Simulation summary

formula  symmetry  case  theory  remark  result
beta-Ga2O3  C2/m  vacancy of Ga next to interstitial H  HSE  v_Ga–H_i can rearrange into a lower defect; the host may rearrange around v_Ga(-2); v_Ga can rearrange into a lower defect  binding energy of the complex for (V_Ga-Hᵢ)⁻¹ from V_Ga⁻² + Hᵢ⁺¹ (> 0 is attractive) 2.30 eV
C-type yttrium oxide  -  substitutional Ge on the Y site neighboring substitutional Ca on the Y site  HSE  the host may rearrange around Ca_Y(+1)  binding energy of the complex for Fermi level at the host's own trapped hole's level (> 0 is attractive) 0.94 eV
beta-silicon nitride  -  O in an interstitial position neighboring substitutional Hf on the Si site  HSE  -  binding energy of the complex for (Hf_Si-Oᵢ)⁰ from Hf_Si⁰ + Oᵢ⁰ (> 0 is attractive) 1.01 eV
monoclinic IGZO  P2/m  Zn vacancy neighboring Ga on the Zn site, modeled as an ordered alloy  HSE  the host may rearrange around v_Zn(0)  binding energy of the complex for neutral defects (> 0 is attractive) 2.37 eV